{"formula": "Fe2C", "sg": "Pbcm", "case": "(010) surface, 7.3 Å film", "xc": "r2SCAN meta-GGA", "work function φ [eV]": 4.81}
{"formula": "AgS2", "sg": "Pa-3", "case": "(001) surface, 12.2 Å film", "xc": "vdW-DF-cx", "work function φ [eV]": 5.18}
{"formula": "TiMo3", "sg": "Immm", "case": "(010) surface, 4.4 Å film", "xc": "HSE06 hybrid DFT", "remark": "doubtful: it includes the strain energy of another functional's geometry", "surface formation energy [J/m^2]": 2.93}
{"formula": "intermetallic Hf2Zr7", "sg": "P-62m", "case": "(10-10)-oriented surface, 7.5 Å thin film", "xc": "r2SCAN meta-GGA", "electronic DOS in a window of about ±0.2 eV centered on the Fermi energy [states/eV per atom]": 1.535}
{"formula": "SnSeTe", "sg": "C2/m", "case": "(110)-oriented surface, 11.4 Å thin film", "xc": "TM", "remark": "doubtful: it includes the strain energy of another functional's geometry", "surface formation energy [J/m^2]": 0.37}
{"formula": "Sr2B4SnPbS12", "sg": "P-1", "xc": "PBEsol+D3(BJ)", "remark": "doubtful", "electron band mass [m0]": 0.80}
{"formula": "La2Rh4Ge3Si", "sg": "P-4m2", "case": "Ge_Rh⁰ defect (site 1 of 3), supercell of 40 atoms", "xc": "r2SCAN+SOC", "electronic DOS in a window of about ±0.4 eV centered on the Fermi energy [states/eV per atom]": 0.583}
{"formula": "YMn2Al2C", "sg": "P4/mmm", "xc": "PBEsol+SOC", "electronic DOS in a window of about ±0.4 eV centered on the Fermi energy [states/eV per atom]": 0.537, "maximum site-projected spin moment [Bohr magnetons]": 1.171, "magnitude of the largest atomic orbital magnetic moment [Bohr magnetons]": 0.012}